Calculated properties

At the r2SCAN on HSE06 geometries level, the Lu-Lu pair (LuHf–LuHf) in monoclinic hafnium(IV) oxide (P21/c) (charge -1, spin 1/2, about C1 symmetry, nucleus: O with 1 Hf at 2.10 Å and 2 Lu at 2.23 to 2.30 Å, with the most spin) (remark: this charge is never the stable one; in a test radical the isotropic part was over 25% off the all-electron value) shows an a_iso(¹⁷O) of -81.0 MHz and a uniaxial hyperfine constant b of the oxygen-17 nucleus (A∥ = a + 2b) of -104 MHz.